DFT results

Calculations on BHF2 on Mo(321) with detailed balance with unit sticking on r2SCAN+rVV10//rev-vdW-DF2 (remark: the same calculation in rev-vdW-DF2 missed its lab check on binding energies) yield a log10 of the desorption rate constant in s⁻¹ (200 °C) of 1.8, a log10 of the desorption rate constant in s⁻¹ (300 °C) of 4.3 and a log10 of the desorption rate constant in s⁻¹ (400 °C) of 6.1.
With detailed balance with unit sticking on RPBE//rev-vdW-DF2, we obtain for CH2NH adsorbed on Ru(10-15) (remark: the same calculation in rev-vdW-DF2 missed its lab check on binding energies) a log10 of the desorption rate constant in s⁻¹ (200 °C) of 0.7, a log10 of the desorption rate constant in s⁻¹ (300 °C) of 3.6 and a log10 of the desorption rate constant in s⁻¹ (400 °C) of 5.5.